{"formula": "MgGa2Se2Te2", "sg": "C2", "case": "(100) in-plane biaxial strain of +2%, no out-of-plane cell relaxation", "xc": "DFT-PBEsol", "E_strain [meV per atom]": 4.938, "mean in-plane stress σ_∥ (positive = tensile) [GPa]": 1.335}
{"formula": "Zn6SeSTe4", "sg": "I222", "case": "(010) in-plane biaxial strain of -2.4%, no out-of-plane cell relaxation", "xc": "PET-OMat-S+D3(BJ) (machine-learned potential)", "E_strain [meV per atom]": 12.63, "mean in-plane stress σ_∥ (positive = tensile) [GPa]": -3.895}
{"formula": "In3Al2P2Sb3", "sg": "R3m", "case": "+3% uniaxial deformation along [1-100]", "xc": "DFT-PBEsol", "E_strain [meV per atom]": 4.929, "stress along the uniaxial loading direction (positive for tension) [GPa]": 1.812}
{"formula": "LiIBr2", "sg": "P63/mmc", "case": "-2% uniaxial deformation along [1-100]", "xc": "MACE-MPA-0 (machine-learned potential)", "E_strain [meV per atom]": 0.733, "stress along the uniaxial loading direction (positive for tension) [GPa]": -0.383}
{"formula": "Sr2Ca4TeSe5", "sg": "C2", "case": "shear strain of +3.38% between the [100] and [010] directions", "xc": "DFT (r2SCAN)", "E_strain [meV per atom]": 3.159, "τ_shear [GPa]": 1.040}
{"formula": "In2PbBr2I2", "sg": "C2/m", "case": "(100) in-plane biaxial strain of +2.4%, no out-of-plane cell relaxation", "xc": "DFT-PBEsol", "E_strain [meV per atom]": 4.728, "mean in-plane stress σ_∥ (positive = tensile) [GPa]": 0.799}
{"formula": "Zr3N4", "sg": "R-3m", "case": "-1.6% biaxial strain in the (0001) plane", "xc": "PET-OMAD-S (machine-learned potential)", "E_strain [meV per atom]": 9.552, "mean in-plane stress σ_∥ (positive = tensile) [GPa]": -7.945}
{"formula": "YRhTe", "sg": "F-43m", "case": "-0.8% biaxial strain in the (111) plane", "xc": "DFT-PBEsol", "E_strain [meV per atom]": 1.715, "mean in-plane stress σ_∥ (positive = tensile) [GPa]": -1.508}
{"formula": "MnCr2Se4", "sg": "P-1", "case": "biaxial ε_∥ = -3%, (001) plane", "xc": "DFT (r2SCAN)", "remark": "doubtful", "E_strain [meV per atom]": 15.63, "mean in-plane stress σ_∥ (positive = tensile) [GPa]": -4.253}
{"formula": "In2Ga2PAs3", "sg": "P3m1", "case": "+2.4% uniaxial deformation along [0001]", "xc": "DFT-PBEsol", "E_strain [meV per atom]": 5.275, "stress along the uniaxial loading direction (positive for tension) [GPa]": 2.842}
{"formula": "In3Al2N2P3", "sg": "R3m", "case": "+1.2% uniaxial deformation along [1-100]", "xc": "PET-OMAD-S (machine-learned potential)", "E_strain [meV per atom]": 0.924, "stress along the uniaxial loading direction (positive for tension) [GPa]": 1.283}
{"formula": "BaSr2CaSe4", "sg": "P2/m", "case": "-3% strain along the [100] axis, no transverse cell relaxation", "xc": "hybrid DFT (HSE06)", "remark": "doubtful: two programs disagree under PBEsol", "E_strain [meV per atom]": 7.210}
{"formula": "Li (lithium metal)", "sg": "Im-3m", "case": "-2.4% uniaxial deformation along [001]", "xc": "MEAM (force field)", "E_strain [meV per atom]": 1.232, "stress along the uniaxial loading direction (positive for tension) [GPa]": -0.119}
{"formula": "B2NP", "sg": "P-4m2", "case": "-1% uniaxial deformation along [001]", "xc": "GFN1-xTB (tight binding)", "E_strain [meV per atom]": 1.080, "stress along the uniaxial loading direction (positive for tension) [GPa]": -3.883}
{"formula": "Fr2WOCl5", "sg": "I4mm", "case": "+3% biaxial strain in the (001) plane", "xc": "PET-MAD-S 1.6 (machine-learned potential)", "E_strain [meV per atom]": 2.096, "mean in-plane stress σ_∥ (positive = tensile) [GPa]": 0.438}
{"formula": "Na2HgO2", "sg": "I4/mmm", "case": "-1.5% uniaxial deformation along [100]", "xc": "PET-OMAD-S+D3(BJ) (machine-learned potential)", "E_strain [meV per atom]": 0.752, "stress along the uniaxial loading direction (positive for tension) [GPa]": -1.116}